First-principles data

formula  symmetry  case  method  remark  result
MnCO3  P2/c  neutral carbon vacancy (VC), 40-atom cell  r2SCAN+rVV10  not the ground state  total spin moment per cell 36 Bohr magnetons; largest single-site spin moment (m_max) 4.437 Bohr magnetons
MgCN2  R-3m  -  HSE06  -  atomic volume 10.9 Å3/atom
LaPd8Cu4  C2/m  neutral Pd vacancy (14-fold site), 26-atom cell, from the pure elements  r2SCAN  -  energy of formation 1.40 eV
Nb2CoNi3  P63/mmc  -  MVS  -  net spin moment 0.80 Bohr magnetons per atom
(110) Ag4PdCa5 surface  P4/mmm  5.1 Å film  PBEsol  -  near-Fermi-level density of states (DOS, window half-width ≈ 0.2 eV) 0.579 states/eV per atom
Zr2Hf  P6/mmm  neutral zirconium vacancy (VZr), 36-atom cell, Zr-rich  MACE-MPA-0 (machine-learned potential)  -  energy of formation 1.67 eV
CuBeS2  P-4m2  -  GAM  doubtful: the cell and its end members may not have kept one structure  BeS–CuS mixing energy (F-43m endmembers as reference) 53.27 meV/atom
Fr2Te3  Cmc21  -  PET-MAD-S 1.6 (machine-learned potential)  without LO-TO splitting  highest optical phonon frequency at Γ 153 cm-1